Computed values

NiAs-type baria (P6_3/mmc, No. 194), -1.2% strain applied along the [1-100] axis
functional: r²SCAN
average Poisson strain: 0.392 %

InAl3P2As2 (P-4m2, No. 115), -1% strain applied along the [110] axis
functional: r²SCAN
average Poisson strain: 0.341 %

Cd3Zn3SeTe5 (P3m1), +2% uniaxial strain along [0001]
functional: HSE
average Poisson strain: -0.541 %

InAl2N3 (I-4m2, No. 119), +1.5% strain applied along the [110] axis
functional: r²SCAN
average Poisson strain: -0.525 %

Sc4In3N7 (R3m), -4.5% uniaxial strain along [0001]
functional: r²SCAN
average Poisson strain: 0.983 %

CdSnZn2Te4 (I-4, No. 82), +1.5% strain applied along the [001] axis
functional: HSE
average Poisson strain: -0.572 %

2H-tungsten(IV) selenide, +1% strain applied along the [11-20] axis
functional: r²SCAN+D3(BJ)
average Poisson strain: -0.190 %

TiTa2Nb3 (P4/mmm, No. 123), -3% strain applied along the [110] axis
functional: r²SCAN
average Poisson strain: 1.290 %

Au4Ag2ZnCd (I4/mmm, No. 139), +1% strain applied along the [110] axis
functional: r²SCAN
average Poisson strain: -0.459 %

SrCaZrPbO6 (R3, No. 146), +0.8% strain applied along the [1-100] axis
functional: r²SCAN
average Poisson strain: -0.269 %

α-GeTe (R3m), +1% uniaxial strain along [1-100]
functional: HSE
average Poisson strain: -0.315 %

MgZn2SeTe2 (P3m1, No. 156), +2.4% strain applied along the [0001] axis
functional: r²SCAN
average Poisson strain: -0.589 %

Sn3Ge2C (I-4m2), -1% uniaxial strain along [001]
functional: r²SCAN
average Poisson strain: 0.301 %

In3Al2Sb2As3 (R3m, No. 160), +1% strain applied along the [1-100] axis
functional: r²SCAN
average Poisson strain: -0.262 %

LaPtGe3 (I4mm, No. 107), +1.5% strain applied along the [001] axis
functional: r²SCAN
average Poisson strain: -0.443 %

NaMgBN2 (I-4m2, No. 119), -0.75% strain applied along the [001] axis
functional: r²SCAN
average Poisson strain: 0.268 %

InAlSb2 (R3m, No. 160), -0.8% strain applied along the [11-20] axis
functional: HSE
average Poisson strain: 0.199 %

HfFeNiSi2 (I-4m2), -0.8% uniaxial strain along [001]
functional: r²SCAN
average Poisson strain: 0.226 %

CuPt-ordered InAlP2 (R3m), +2% uniaxial strain along [0001]
functional: r²SCAN
average Poisson strain: -0.415 %

rhombohedral indium(II) selenide, +1.5% strain applied along the [1-100] axis
functional: r²SCAN+D3(BJ)
average Poisson strain: -0.419 %

PdPt2Sb2 (R-3m, No. 166), -1% strain applied along the [1-100] axis
functional: r²SCAN
average Poisson strain: 0.422 %

ZnIn2SnO6 (R3, No. 146), -1.2% strain applied along the [0001] axis
functional: r²SCAN
average Poisson strain: 0.284 %

B3N2As (I-4m2, No. 119), -2.4% strain applied along the [001] axis
functional: r²SCAN
average Poisson strain: 0.528 %

BaAu2O4 (I41/a), -1.2% uniaxial strain along [001]
functional: r²SCAN
average Poisson strain: 0.542 %